Calculated properties

[ωB97M-V//ωB97X-D3(BJ)] anion dissociation (TeHF⁻ → TeH⁻ + F, gas phase) (remark: not checked against measurements): 0 K dissociation energy = 2.56 eV
[r²SCAN+rVV10] H adatom on free-standing monolayer GaS (remark: the same atoms are lower as another defect; not checked against measurements): binding energy of the free neutral atom to the sheet (positive if bound) = 0.43 eV
[rev-vdW-DF2] Pt(MeCp)(CH3)3 adsorbed on Si-terminated PtSi(011) (axes b < a < c): ΔZPE of adsorption = 0.02 eV, total net Bader charge summed over the adsorbate atoms = 0.04 e, change in work function due to adsorption of one adsorbate per 1.58 nm² = -1.12 eV, wavenumber of the stiffest harmonic adsorbate mode = 3139 cm⁻¹
[harmonic transition-state theory on r²SCAN+rVV10//rev-vdW-DF2] *HCHO → *HCO + *H over W(110) (remark: the same calculation in rev-vdW-DF2 missed its lab check on barriers): log10(k1/s⁻¹), forward step, T = 200 °C = 10.5, log10(k1/s⁻¹), forward step, T = 300 °C = 11.0, log10(k1/s⁻¹), forward step, T = 400 °C = 11.4, log₁₀(k_−1/s⁻¹), reverse step, per site with θ = 1 for each reacting adsorbate, T = 300 °C = 4.2, log₁₀ of the surface reaction probability per collision from the gas phase at 300 °C = 0.0
[r²SCAN+rVV10] Pd single atom on pristine 1T-phase PtS2 monolayer, free-standing, at its adsorption site (remark: this method missed its lab check): vertical distance from the sheet midplane = 2.72 angstrom
[r²SCAN+rVV10] H-saturated 4H-SiC(0001), reaction SiHCl(g) + H* → SiH2Cl* (insertion in a surface bond) at a surface Si atom, cell cross-section 0.98 nm² parallel to the surface (remark: not checked against measurements): forward reaction barrier from the adsorbed state = 0.19 eV, energy of the transition state above the separated reactants = -0.28 eV, Ea,rev = 1.77 eV
[r²SCAN] a-InGaZnO (In:Ga:Zn = 2:2:1), In atom (bonded to 6 O; 2.63 Å from the defect) at interstitial H (charge +1; as a hydroxyl; nearest metals Ga at 2.3 Å, Ga at 2.3 Å, Zn at 2.4 Å, Zn at 2.5 Å and In at 2.6 Å) (remark: not checked against measurements; a learned potential made the glass; includes a lasting rearrangement of the glass; without the cell's charged background, about 0.2 eV higher per unit of positive charge; with the core hole its sign may differ): initial-state contribution to the In 1s binding energy shift from the average over In atoms in the defect-free film = -0.15 eV, initial-state ΔBE(In 1s) vs. the same atom without the defect = -0.04 eV
[r²SCAN] RuAl(110) (CsCl prototype) with randomly placed, subsequently annealed O atoms at an areal density of 4.0 per nm², mean over 2 configurations, 101 Å² surface unit cell: mean Al-O bond length at the interface with the substrate, added-atom bonds only = 1.81 angstrom, mean Ru-O bond length at the interface with the substrate, added-atom bonds only = 2.08 angstrom
[r²SCAN+rVV10] antipolar orthorhombic (Pbca) ZrO2 doped with 6.25 cat.% Ti, εxx = εyy = +3% referred to the polar phase's (001) plane, this phase's own lowest-energy orientation, one SQS realization, Zr30Ti2O64 (remark: not checked against measurements): energy difference from the polar Pca2_1 film, E − E_film(Pca2_1) = -3.7 meV per formula unit
[r²SCAN] F_O defect in a-In-Ga-Zn-O with a cation ratio of In:Ga:Zn = 1:3:2, on O site, pre-defect bond distances to Ga/In/In = 1.85/2.09/2.09 Å (remark: a learned potential made the glass; not checked against measurements; one site in one model; in a larger cell the conduction band may take its electrons): (−1/+1) level's depth below the conduction band minimum = -0.46 eV
[r²SCAN] m-HfO2, N replacing O, on O bonded to 3 Hf at 2.08 Å on average, magnetization 0 μB per cell at charge +5 and 1 μB per cell at charge +4 (remark: it has rearranged away from the named sites; a lower electronic state was found; an unsure charge correction; one charge would lose its carrier to a band; such values missed their lab check): Franck–Condon relaxation energy in charge state +5 after a vertical transition from charge state +4 = 1.00 eV, Huang–Rhys factor in charge state +5, starting from the geometry of charge state +4 = 26, effective harmonic phonon energy of the q = +5 potential energy curve in the +5/+4 configuration coordinate diagram = 32 meV, Franck–Condon relaxation energy in charge state +4 after a vertical transition from charge state +5 = 1.29 eV, Huang–Rhys factor in charge state +4, starting from the geometry of charge state +5 = 31, effective harmonic phonon energy of the q = +4 potential energy curve in the +5/+4 configuration coordinate diagram = 36 meV
[PBEsol + Landauer transport] bcc Mo(110) / Pnma Rh2Si(010) junction, listed bottom to top, common cell with 6:1 surface unit cells, peak strain 2.4%, successive crystals' close-packed directions rotated 5° (remark: the same calculation in r2SCAN missed its lab check on sharp joins of pure metals; an idealized interface): Sharvin-corrected specific resistance = 2.47 fΩ m², electron reflection coefficient R (mean), bottom Mo side incidence = 79.1 %, mean electron reflection probability, upper Rh2Si side = 48.2 %, Landauer conductance per unit area = 0.2575 ×10¹⁵ S/m²